First-principles data

Crystal, Space group, System, Theory, Remark, Specific surface energy [J/m²]
Sr3GeN3(0001) surface, R-3, -, r²SCAN, -, 0.70
Ba4Ag4Ge2Te9(111) surface, Pbam, -, r²SCAN, perhaps lowered by a distortion, 0.37
Ag16InGa7B8Se32(101) surface, I-4, -, r²SCAN, -, 0.28
MgPtCd(10-11) surface, P63/mmc, -, r²SCAN, -, 1.07
Sb3Te2(01-12) surface, R-3m, -, r²SCAN, -, 0.10
CoNi8(110) surface, I4/mmm, -, r2SCAN+rVV10, -, 2.90
V32N3(010) surface, P2/m, -, r²SCAN, -, 2.92
Si2BP(101) surface, I-42d, -, r²SCAN, -, 1.81
HfTeO5(31-1) surface, Cc, -, r2SCAN+rVV10, may be polar, 1.57
IrZn16Sn15As24N8, P1, (100) surface, r²SCAN, -, 0.69
pyroxene CaNiGe2O6(110) surface, -, -, r²SCAN, -, 0.91
Magnéli phase V5O9(10-2) surface, -, -, r²SCAN, -, 0.93
La2Sc2O5(141) surface, Imma, -, r2SCAN+rVV10, -, 1.25
Mg3ZnSe4(331) surface, P-43m, -, r²SCAN, -, 0.66
YFeB2(112) surface, Pnma, -, r²SCAN, -, 1.94
Ba3Fe3N5(01-2) surface, P-1, -, r²SCAN, -, 0.53
Rb2SbBr5(312) surface, I4mm, -, r2SCAN+rVV10, -, 0.18
Lu3Pd2Ga9(100) surface, Immm, -, r²SCAN, -, 1.14
La4As3(100) surface, I-43d, -, r²SCAN, -, 0.94
LaCu3Al2(110) surface, Cmmm, -, r²SCAN, -, 1.31
W3Re(310) surface, Pm-3n, -, r²SCAN, -, 3.63
Ba3PbSn12O16(11-20) surface, P-6, -, r²SCAN, -, 0.43
Ti6ON(11-23) surface, P-31c, -, r²SCAN, -, 2.22
HfTi2Ge(131) surface, Cmcm, -, r²SCAN, -, 1.89